Simulation summary

step SiH2Cl2* → SiH2Cl* + Cl* on Cl-precovered CsCl-type RuSi(110) (Ru/Si termination, 7.2 Cl nm⁻²), lateral cell area: 0.97 nm²
functional: r2SCAN+rVV10//rev-vdW-DF2
remark: the same calculation in rev-vdW-DF2 missed its lab check on clean surfaces' barriers; the saddle has no imaginary mode on a rigid slab; the surface itself rearranges; the layer rearranges into a higher form than its reference, and a lower one may exist; the saddle is mainly another motion than the bond's breaking
reverse activation barrier from the separately adsorbed products: 0.75 eV
transition-state energy referenced to the vapour-phase reactant: 0.28 eV
transition-state destabilisation relative to the clean surface, both energies referenced to the gas (positive = less stable): 1.15 eV

reaction HCOOH* → CHOH* + O* on Ru(10-15) precovered with 0.6 p-cymene per nm², 1.69 nm² cell, cymene: p-cymene
functional: optB88-vdW//rev-vdW-DF2
remark: the same calculation in rev-vdW-DF2 missed its lab check on clean surfaces' barriers; the barrier may be far too high, as the path may not begin at the reactant's lowest pose; the search may have missed a lower arrangement of the layer
reverse activation barrier from the separately adsorbed products: 1.49 eV

Si2H6* → SiH3SiH2* + H* on Mo(321) already carrying 10.8 × 10¹⁴ F adatoms/cm², lateral cell area: 1.11 nm²
functional: rev-vdW-DF2
remark: this method missed its lab check on clean surfaces' barriers; an adsorbed state may be short-lived; the saddle is mainly another motion than the bond's breaking
reverse activation barrier from the separately adsorbed products: 0.08 eV

Cl loss from SiH2Cl2* to give SiH2Cl* and Cl* on the Si-terminated (10-12) facet of NbSi2 already carrying 13.7 Si adatoms per nm², lateral cell area: 1.53 nm²
functional: rev-vdW-DF2
remark: this method missed its lab check on clean surfaces' barriers; the surface itself rearranges; the layer has a lower arrangement that the search missed
reverse activation barrier from the separately adsorbed products: 1.55 eV

H loss from SiH3Cl* to give SiH2Cl* and H* on the Si-terminated (10-12) facet of TaSi2 already carrying 11.8 Si adatoms per nm², lateral cell area: 1.53 nm²
functional: RPBE//rev-vdW-DF2
reverse activation barrier from the separately adsorbed products: 1.74 eV
transition-state energy referenced to the vapour-phase reactant: 0.81 eV

surface step SiH3CH3* → SiH2CH3* + H* on the Ni termination of δ-Ni2Si(100) (cell axes b < a < c) covered beforehand with 2.9 PF3 per nm², lateral cell area: 1.05 nm²
functional: RPBE//rev-vdW-DF2
remark: the layer rearranges into a higher form than its reference, and a lower one may exist
reverse activation barrier from the separately adsorbed products: 0.68 eV
transition-state energy referenced to the vapour-phase reactant: -0.38 eV
transition-state destabilisation relative to the clean surface, both energies referenced to the gas (positive = less stable): 0.49 eV